crystal  system  functional  remark  result
V_As defect in the vicinity of the interface between Al2O3 and the In-terminated (001) surface of InAs  interface 1, upper (001) surface of InAs, cation-terminated, adjoining Al2O3: site 2.0 Å within InAs, bonded to 4 In  hybrid DFT (HSE06)  one site in one model; one charge is only metastable; includes a wider rearrangement of the stack; not converged with the cell's size; this method missed its lab check  position of the vertical -2 → -3 level above the top of the valence band of InAs 1.23 eV; structural relaxation energy after vertical charging, q = -2 to q = -3 0.10 eV; position of the vertical -3 → -2 level above the top of the valence band of InAs 0.92 eV; structural relaxation energy after vertical charging, q = -3 to q = -2 0.21 eV; ΔQ (-2/-3) 5.7 amu^½ Å
an As vacancy near the interface of HfO2 on In-terminated InAs(001)  5.0 Å into the InAs from interface 1, the upper cation-terminated (001) face of InAs against HfO2, at a site bonded to 4 In  hybrid DFT (HSE06)  one site in one model; one charge is only metastable; this method missed its lab check  position of the vertical 0 → +1 level above the top of the valence band of InAs 0.31 eV; structural relaxation energy after vertical charging, q = 0 to q = +1 0.50 eV; ΔQ (+1/0) 9.1 amu^½ Å